Computed values

- F/NiAl(110) with 17.3 F atoms nm⁻² adsorbed on the originally clean surface, reaction 1/2 F2(g) → F(surface), 0.92 nm² cell: rev-vdW-DF2//r2SCAN+rVV10 (remark: r2SCAN+rVV10 missed its lab check; a rebuilt layer, which a real surface needn't reach) mean reaction energy (from zero up to this coverage) -4.24 eV, mean reaction energy (from 13.0 per nm² up to this coverage) -4.16 eV
- Li on the Zn site at the 180° domain boundary on the (10-10) plane in wurtzite ZnO, the zigzag inversion boundary IDB*, charge -1, one defect per 101 Å² of wall: r2SCAN+rVV10 (remark: not checked against measurements; uncorrected for its images' field, which can attract the wall) binding energy to the wall (positive if they attract) 0.066 eV, size of its energy difference between the two domains 0.000 eV
- polar orthorhombic (Pca21) ZrO2 with Sc on 6.25% of the cation sites and compensating vacancies on 1.56% of the O sites, (001) film at +2% biaxial strain, one quasi-random Zr30Sc2O63 cell, uniform polarization reversal with the polar and spacer layers swapping roles: HSE06 on r2SCAN+rVV10 geometries (remark: not checked against measurements; the path passes a structure below both polar states; may be too low, as this method's own top may lie elsewhere) switching barrier 8.2 meV per formula unit
- a-InGaZnO4, O atom (bonded to 2 In and 1 Ga; 3.03 Å from the defect) at interstitial H (charge -1; as H on metal; nearest metals In at 1.7 Å, Ga at 2.4 Å, In at 2.6 Å, In at 3.1 Å and In at 3.2 Å): HSE06 on r2SCAN geometries (remark: such values missed their lab check; a learned potential made the glass; usually not the lowest form at this charge) quadrupole coupling C_Q of ¹⁷O 3.43 MHz
- the gas-phase dissociative ionization e⁻ + SiMe2(OEt) → SiMe2⁺ + OEt + 2 e⁻: CCSD(T)//ωB97X-D3(BJ) (remark: not checked against measurements; a structure keeps a stray imaginary mode) thermochemical threshold energy at 0 K 11.62 eV
- 4H-silicon carbide, zinc-on-silicon substitution, 4H polytype, charge 0, spin 1, on the hexagonal site of Si, about Cs symmetry, nucleus: Si with 4 C at 1.85 to 1.89 Å, 1.85 Å from the atom with the most spin, mean of 2 alike: PBEsol on HSE06 geometries net spin on the atom (in its Voronoi cell) 0.009 electrons
- Dy-substituted wurtzite GaN (25% cation-site substitution), stress-free, one quasi-random Ga36Dy12N48 cell, uniform polarization reversal through the layered hexagonal structure: r2SCAN+rVV10 (remark: 4f levels left out) volume per cation site (at the transition state) 25.05 Å³, c/a ratio (at the transition state) 1.376, theoretical band gap (at the transition state) 1.4 eV
- orthorhombic Ba3Ge5 (Cmcm, orthorhombic), r2SCAN structure, axes b < a < c: r2SCAN with spin–orbit coupling + Boltzmann transport with a constant mean free path (remark: the same calculation in r2SCAN missed its lab check) apparent carrier density from the size of the mean Hall coefficient at 295 K 2.48 ×10²² cm⁻³, Hall mobility at 295 K per nm of mean free path 0.678 cm²/(V s)
- O-site N in amorphous In-Zn mixed oxide ([In]:[Zn] = 5:1), at an O site originally bonded to Zn at 1.90 Å, In at 2.09 Å, In at 2.22 Å, Fermi level at the conduction band minimum, against ½N2 and ½O2: DD-PBE0 (remark: a learned potential made the glass; not checked against measurements, and a related check on crystals missed; one site in one model) formation energy (charge +1) 4.62 eV, formation energy (charge -1) 4.61 eV
- NH2/NH-terminated amorphous Si3N4 (4.3 NH2/nm², 4.3 NH/nm²), reaction N-H* + Ru(EtCp)2 → N-Ru(EtCp)* + EtCpH (Ru(EtCp)2 = bis(ethylcyclopentadienyl)ruthenium) at a full inhibitor layer of 1,2,4-triazole (bound by triazole + NH2* → C2H2N3* + NH3; 3.4 per nm²), 1.16 nm² cell, gas at 10 Pa: transition-state theory on ωB97M-V//r2SCAN+rVV10 (remark: not checked against measurements; its edge-sharing tetrahedra may be unusually reactive; one patch of a glass that a learned potential made; the slab has a lower form; with estimated vibrations) Arrhenius activation energy of the reaction from the adsorbed state (250 °C) 3.40 eV, log10 of the rate constant of the reaction from the adsorbed state in s⁻¹ (250 °C) -19.8, log10 of the reverse rate constant in s⁻¹ (250 °C) 1.1, Arrhenius activation energy of desorption of the gaseous product (250 °C) 0.79 eV, log10 of the rate constant of desorption of the gaseous product in s⁻¹ (250 °C) 10.8, log10 of the reaction probability per collision (250 °C) -29.4
- hexagonal osmium (P6_3/mmc, hexagonal), isolated 0.86 nm thick (0001) slab, 4 atomic layers, 300 K, current along [1-100]: RPBE on rescaled r2SCAN geometries (remark: not checked against measurements) ballistic conductance per width (Fermi level shifted by -0.2 eV) 17.5 G₀/nm, ballistic conductance per width (Fermi level shifted by -0.1 eV) 16.2 G₀/nm, ballistic conductance per width (Fermi level shifted by +0.1 eV) 16.4 G₀/nm, ballistic conductance per width (Fermi level shifted by +0.2 eV) 17.9 G₀/nm
- 6-layer MoS2 slab with the stacking sequence AbA BcB CaC AbA BcB CaC, sites lettered from the bottom, anions in capitals: rev-vdW-DF2 (remark: not checked against measurements) mean electrostatic potential at layer 2's atoms minus layer 1's (from the bottom) -53.1 mV, mean electrostatic potential at layer 3's atoms minus layer 2's (from the bottom) -63.2 mV, mean electrostatic potential at layer 4's atoms minus layer 3's (from the bottom) -63.4 mV, mean electrostatic potential at layer 5's atoms minus layer 4's (from the bottom) -63.4 mV, mean electrostatic potential at layer 6's atoms minus layer 5's (from the bottom) -71.6 mV